Hf0.9Zr0.1O2/monolayer WS2 interface by dielectric-dependent PBE0 (remark: a learned potential made the glass; this method failed its lab check) => calculated band-gap energy of the gate insulator 6.124 eV
monoclinic HfO2(10-1)/cubic ZnTe(110) stack by r²SCAN+rVV10 => work of separation 0.76 J/m^2, minimum interfacial distance 1.85 angstrom, interface dipole barrier -0.91 eV
P4/mmm TiAl(110) on I4mm Pb2ZrTiO6(110) [perovskite (100)] by r²SCAN+rVV10 (remark: this method failed a lab check: work of separation) => work of separation 2.08 J/m^2
Fm-3m Fe3Si(110) on Fd-3m La2Zr2O7(110) by r²SCAN+rVV10 with HSE06 band edges (remark: this method failed a lab check: a barrier's change between two metals on one substrate) => n-type SBH 1.75 eV, p-type SBH 3.80 eV
HfO2(110) [Pca2_1]/cubic ZrO2(110) heterojunction by r²SCAN+rVV10 with HSE06 band edges => VBO (film − the substrate) -0.26 eV, CBO (film − the substrate) 0.78 eV
Pd(001)–MoO2(−101) interface by r²SCAN+rVV10 => work of separation 1.67 J/m^2, Wad (capped at 2γ_metal) 1.67 J/m^2, Young–Dupré contact angle 102 °, interfacial distance 1.21 angstrom
Cd0.3125Mg0.6875Te/Hg0.4375Mg0.5625Te on CdTe(001) by HSE06 + SOC => CBO (second layer − the first layer) -0.695 eV, VBO (first layer − the second layer) -0.313 eV, calculated band gap of the first layer 2.313 eV, calculated band gap of the second layer 1.304 eV
Sr0.5Pb0.5Zr0.25Hf0.75O3/BiScO3 heterostructure (substrate: LaInO3(001)) by a dielectric-dependent hybrid + SOC (remark: this method failed a lab check: barrier for electrons) => CBO (second layer − the first layer) -1.077 eV